Simulation summary

| compound | space group | case | theory | remark | on-site magnetic moment of the Fe point defect, component along the net moment of the supercell [μB] |
|---|---|---|---|---|---|
| Nb | Im-3m | Fe on Nb's site | RPBE | it's magnetic in only some functionals | 1.28 |
| Ta | Im3̄m | Fe_Ta | RPBE | it's magnetic in only some functionals | 0.00 |